Simulation summary

iodine atom adsorbed on Ni/Si-terminated NiSi (111) with a prior I coverage of 6.0 per nm² (surface cell area 1.16 nm²) was studied in RPBE//rev-vdW-DF2 (remark: the same calculation in rev-vdW-DF2 missed its lab check on clean surfaces; the surface itself rearranges; the layer rearranges into a higher form than its reference, and a lower one may exist), where its adsorption energy (negative if bound) equals -0.68 eV and its change in adsorption energy from the clean surface (positive if weaker) equals 1.65 eV. Within rev-vdW-DF2, the band of the Si-O stretch of OH bonded to Si (mixed with the bend of OH bonded to Si; antisymmetric Si-O stretch of OH bonded to Si; 5 modes per cell) at the reacting site before the step Si-O-H* + HfCl4 → Si-O-HfCl3* + HCl (earlier: SiCl4 binds at O-H and loses Cl as HCl, then H2O replaces the grafted group's Cl with OH, releasing HCl (three times)) on α-cristobalite SiO<sub>2</sub>(101) surface with 4.9 single silanol groups per nm² (cell area 1.6 nm²) is found to have a mean length of the stretching bonds of 1.644 Å. gaseous Zn(SiH3)2 (name: bis(silyl)zinc) was studied in G0W0@ωB97X-D3(BJ)//ωB97X-D3(BJ) (remark: not checked against measurements), where its binding energy of occupied level 2 (counted from the highest, with levels of like energy grouped) equals 11.4 eV, its binding energy of occupied level 3 (counted from the highest, with levels of like energy grouped) equals 12.3 eV, its binding energy of occupied level 4 (counted from the highest, with levels of like energy grouped) equals 12.3 eV, its binding energy of occupied level 5 (counted from the highest, with levels of like energy grouped) equals 16.8 eV, its binding energy of occupied level 6 (counted from the highest, with levels of like energy grouped) equals 17.3 eV and its binding energy of occupied level 7 (counted from the highest, with levels of like energy grouped) equals 17.5 eV. 2H-MoTe<sub>2</sub> (P63/mmc) containing 1.6×10²¹ cm⁻³ substitutional S_Te defects (6.25% of Te sites) (layered crystal in bulk form, neutral dopant superlattice, r2SCAN+rVV10 cell parameters of the undoped host, SOC excluded) was studied in r²SCAN on r²SCAN+rVV10 geometries (remark: not checked against measurements), where its theoretical band gap of the undoped host equals 0.878 eV and its theoretical gap between the doped cell's filled and empty bands (at the sampled k-points) equals 0.705 eV. single hydrogen atom at an oxygen vacancy site in amorphous Al-Sn-Zn oxide, cation ratio Al:Sn:Zn = 1:2:4 (E<sub>F</sub> at the conduction band edge, referenced to half the total energies of O<sub>2</sub> and H<sub>2</sub>) was studied in HSE06 hybrid DFT (remark: a learned potential made the glass; not checked against measurements; some of its traps are shallow in r2SCAN, and may ionise in a larger cell; at some sites another trap is over 1 eV lower), where its standard deviation over sites of the formation energy (charge -1) equals 0.61 eV. the reaction intermediate for oxidation of the Si-Si bond in SiH<sub>2</sub>(SiH<sub>3</sub>)-SiH<sub>3</sub> (silicon cluster) by aqueous HO<sub>2</sub>⁻ (6 further explicit waters, etchant at 1 mol/L, multistep oxidation; at this point: with the bond whole) was studied in ωB97M-V/SMD//B3LYP-D4, where its Si-Si Wiberg bond order (bond to the leaving group) equals 0.93, its intrinsic atomic orbital charge on the central Si equals 0.14 e and its intrinsic atomic orbital charge on the leaving Si equals 0.53 e. An ordered monolayer of the phosphonic acid C4H11O3P (R-PO(OH)2 → RPO3H* + H*, R = butyl, H* on a surface anion) on clean MgO(100) surface (2-molecule cell, 4.55 molecules/nm²) was studied in optB88-vdW on rev-vdW-DF2 geometries (remark: this kind of calculation missed its lab check; such changes were mostly too negative; protons moved, so the layer isn't quite the equation's product; the molecules pull a cation off the surface, and may etch it), where its change in work function on coating (the step in the vacuum level, with no band bending) equals -0.68 eV. An In atom (neighbours O at 2.07, 2.09, 2.16, 2.20 and 2.38 Å; nearest metal Ga at 3.03 Å; 4.32 Å from the defect) at an O vacancy holding one H (charge 0; as H on metal; the missing O was bonded to 1 In and 2 Ga; nearest metals Ga at 1.7 Å, Ga at 2.1 Å, In at 3.0 Å, Ga at 3.2 Å and Ga at 3.3 Å) in a-InGaZnO (In:Ga:Zn = 1:4:1) was studied in HSE06 on r²SCAN geometries (remark: a learned potential made the glass; it may ionize in a larger cell; this form is never the stable one in HSE06), where its net s spin on the atom (in its PAW sphere) equals 0.003 electrons, its net p spin on the atom (in its PAW sphere) equals -0.001 electrons and its net d spin on the atom (in its PAW sphere) equals 0.001 electrons.